First-principles data

Li14P2O3N6 (P-3); r2SCAN; rms thermal displacement of Li atoms parallel to c at 298 K: 0.098 Å; root-mean-square displacement of lithium perpendicular to the c axis at 298 K: 0.101 Å; rms thermal displacement of P atoms parallel to c at 298 K: 0.061 Å; root-mean-square displacement of phosphorus perpendicular to the c axis at 298 K: 0.056 Å; rms thermal displacement of O atoms parallel to c at 298 K: 0.069 Å; root-mean-square displacement of oxygen perpendicular to the c axis at 298 K: 0.079 Å